Compound  Case  Functional  Remark  E_a,app (from the gas-phase reactant) [eV]
N2H4* → NH2NH* + H* on Mo(110) precovered with 10.7 O/nm²  simulation cell of 1.12 nm² in the surface plane  optB88-vdW//rev-vdW-DF2  the same calculation in rev-vdW-DF2 missed its lab check on clean surfaces' barriers; the layer has a lower arrangement that the search missed; the barrier may be too high, as the path starts above the reactants' lowest state; any barrier to entering the layer is left out  -0.85
H2O* dissociation to OH* and H* on the Ru(0001) surface with 1.9 preadsorbed EtCp ligands per nm²  simulation cell of 1.59 nm² in the surface plane  RPBE//rev-vdW-DF2  any barrier to entering the layer is left out  0.88
O2(ads) → 2 O(ads) on Rh(211) with 16.9 preadsorbed O atoms per nm²  simulation cell of 1.07 nm² in the surface plane  r2SCAN+rVV10//rev-vdW-DF2  the same calculation in rev-vdW-DF2 missed its lab check on clean surfaces' barriers; the layer has a lower arrangement that the search missed; the surface itself rearranges; the energy of spin polarization is rev-vdW-DF2's; may include a further rebuilding of the surface; the layer is metastable; any barrier to entering the layer is left out; the slab's lower magnetic state isn't used  -1.64